Computed values

With RPBE//rev-vdW-DF2, we obtain for AlH3(N(CH3)3) adsorbed on Al/Rh-terminated RhAl(110) precovered with 15.8 Rh per nm² (simulation cell of 1.01 nm² in the surface plane) (remark: the same calculation in rev-vdW-DF2 missed its lab check on clean surfaces; an adsorbed state may be short-lived; it may split as it lands) an adsorption energy (negative if bound) of -2.58 eV. With r2SCAN meta-GGA, we obtain for a silver substitutional on silicon (Ag_Si) in zinc blende Si₀.₅Ge₀.₅ (alloy with ordered site occupancy, spin-only moment 2 μ_B at charge state -1, 1 μ_B at charge state -2) (remark: the spin is unsure; this method missed its lab check) a transition level above valence band (-1/-2) of 0.72 eV and a transition level below conduction band (-1/-2) of 0.06 eV.